Task: estimate the DFT-PBEsol result for Mg5Si (P-62m).
Answer: Drude plasma energy (mean over directions) 5.992 eV, Drude plasma energy (in the basal plane) 5.709 eV, Drude plasma energy (along c) 6.522 eV, resistivity times mean free path, ρλ (mean over directions) 14.04 10⁻¹⁶ Ω m², resistivity times mean free path, ρλ (in the basal plane) 15.83 10⁻¹⁶ Ω m² and resistivity times mean free path, ρλ (along c) 11.45 10⁻¹⁶ Ω m²

Q: What does DFT-PBEsol give for SrAu4In (F-43m)?
A: The Drude plasma energy (mean over directions) is 4.576 eV, the resistivity times mean free path, ρλ (mean over directions) is 12.91 10⁻¹⁶ Ω m², the Poisson's ratio (Hill average) is 0.400, the longitudinal speed of sound in a polycrystal is 3.104 km/s, the transverse speed of sound in a polycrystal is 1.267 km/s and the elastic Debye temperature is 155.6 K.

Task: estimate the DFT-r2SCAN result for Nb3In (P4/mmm).
Answer: Drude plasma energy (mean over directions) 3.831 eV, Drude plasma energy (in the basal plane) 4.197 eV, Drude plasma energy (along c) 2.965 eV, resistivity times mean free path, ρλ (mean over directions) 15.76 10⁻¹⁶ Ω m², resistivity times mean free path, ρλ (in the basal plane) 13.62 10⁻¹⁶ Ω m² and resistivity times mean free path, ρλ (along c) 22.97 10⁻¹⁶ Ω m²

Q: What does DFT-r2SCAN give for CaLaCu2As2 (P-3m1)?
A: The Drude plasma energy (mean over directions) is 2.650 eV, the Drude plasma energy (in the basal plane) is 3.118 eV, the Drude plasma energy (along c) is 1.271 eV, the resistivity times mean free path, ρλ (mean over directions) is 29.04 10⁻¹⁶ Ω m², the resistivity times mean free path, ρλ (in the basal plane) is 21.19 10⁻¹⁶ Ω m² and the resistivity times mean free path, ρλ (along c) is 112.2 10⁻¹⁶ Ω m².

Q: What does DFT-r2SCAN give for GaBNSb (P3m1) (+2.4% equibiaxial strain in (0001)) (remark: doubtful)?
A: The Drude plasma energy (mean over directions) is 2.652 eV, the Drude plasma energy (in the basal plane) is 2.985 eV and the resistivity times mean free path, ρλ (along c) is 91.70 10⁻¹⁶ Ω m².

Q: What does DFT-PBEsol give for BaRh3Al2 (P6/mmm) (on the lattice of BaRh3Sn2)?
A: The Drude plasma energy (mean over directions) is 4.588 eV, the Drude plasma energy (in the basal plane) is 3.190 eV, the Drude plasma energy (along c) is 6.541 eV, the resistivity times mean free path, ρλ (mean over directions) is 14.36 10⁻¹⁶ Ω m², the resistivity times mean free path, ρλ (in the basal plane) is 24.31 10⁻¹⁶ Ω m² and the resistivity times mean free path, ρλ (along c) is 7.894 10⁻¹⁶ Ω m².

Task: estimate the DFT-r2SCAN result for Al3ZnIn2 (P4/mmm).
Answer: Drude plasma energy (mean over directions) 11.22 eV, Drude plasma energy (in the basal plane) 11.39 eV, Drude plasma energy (along c) 10.88 eV, resistivity times mean free path, ρλ (mean over directions) 6.210 10⁻¹⁶ Ω m², resistivity times mean free path, ρλ (in the basal plane) 6.025 10⁻¹⁶ Ω m² and resistivity times mean free path, ρλ (along c) 6.618 10⁻¹⁶ Ω m²

Q: What does DFT-PBEsol give for Sr3AuN (Pm-3m)?
A: The Drude plasma energy (mean over directions) is 3.102 eV, the resistivity times mean free path, ρλ (mean over directions) is 24.63 10⁻¹⁶ Ω m², the Poisson's ratio (Hill average) is 0.254, the longitudinal speed of sound in a polycrystal is 3.719 km/s, the transverse speed of sound in a polycrystal is 2.135 km/s and the elastic Debye temperature is 236.3 K.

Task: estimate the DFT-PBEsol result for LaY2NO2 (P-3m1) (lattice parameters set to LaSc2NO2 values).
Answer: Drude plasma energy (mean over directions) 5.139 eV, Drude plasma energy (in the basal plane) 5.298 eV, Drude plasma energy (along c) 4.806 eV, resistivity times mean free path, ρλ (mean over directions) 14.93 10⁻¹⁶ Ω m², resistivity times mean free path, ρλ (in the basal plane) 13.81 10⁻¹⁶ Ω m² and resistivity times mean free path, ρλ (along c) 17.81 10⁻¹⁶ Ω m²

Q: What does DFT-PBEsol give for TaCuRhZn (I-4m2) (remark: doubtful)?
A: The Drude plasma energy (mean over directions) is 2.942 eV, the Drude plasma energy (in the basal plane) is 3.044 eV, the resistivity times mean free path, ρλ (mean over directions) is 9.807 10⁻¹⁶ Ω m² and the resistivity times mean free path, ρλ (in the basal plane) is 9.649 10⁻¹⁶ Ω m².

Q: What does DFT-r2SCAN give for BaSrPd2Zn2 (P-3m1)?
A: The Drude plasma energy (mean over directions) is 4.400 eV, the Drude plasma energy (in the basal plane) is 5.082 eV, the Drude plasma energy (along c) is 2.537 eV, the resistivity times mean free path, ρλ (mean over directions) is 18.41 10⁻¹⁶ Ω m², the resistivity times mean free path, ρλ (in the basal plane) is 14.17 10⁻¹⁶ Ω m² and the resistivity times mean free path, ρλ (along c) is 45.88 10⁻¹⁶ Ω m².

Task: estimate the DFT-PBEsol result for SrAg2SnSi (I4mm) (lattice parameters set to SrMg2SnSi values).
Answer: Drude plasma energy (mean over directions) 4.873 eV, Drude plasma energy (in the basal plane) 4.438 eV, Drude plasma energy (along c) 5.643 eV, resistivity times mean free path, ρλ (mean over directions) 16.91 10⁻¹⁶ Ω m², resistivity times mean free path, ρλ (in the basal plane) 20.23 10⁻¹⁶ Ω m² and resistivity times mean free path, ρλ (along c) 12.73 10⁻¹⁶ Ω m²